magnesium phosphide Mg3P2 [C2/m, #12], -2.4% biaxial strain in the (001) plane; HSE06; calculated bandgap 2.0 eV; vs measured: unstrained Mg3P2 (Ia-3): band gap = 1.6 eV (approximate value)
AsO2 [C2/m, #12]; TPSS (remark: doubtful); hole effective mass mh* harmonically averaged over directions 0.940 m₀